[SevenNet-0 (machine-learned potential)] ZnBa2AsSb (P21/m): formation energy per atom = -0.9 eV/atom
[BLYP] ordered SrNi2Mg0.5Zn2.5 (Cmmm): formation energy per atom = -0.3 eV/atom
[r²SCAN] ordered Ge0.5Si0.5O2 (P-421m): formation energy per atom = -2.4 eV/atom
[TM] Rh2Ir (I41/amd) (remark: doubtful: it includes the strain energy of another functional's geometry): formation energy per atom = 0.0 eV/atom
[r²SCAN] AlGaAu2Ca (I-4m2): formation energy per atom = -0.6 eV/atom
[PBEsol] PbSnPd4Sc4 (P4/m): formation energy per atom = -0.8 eV/atom
[PBEsol] Ga2Sc4Ge3O15 (Cc): formation energy per atom = -2.6 eV/atom
[OFR2] Ga6Pt4La (P-6m2): formation energy per atom = -0.8 eV/atom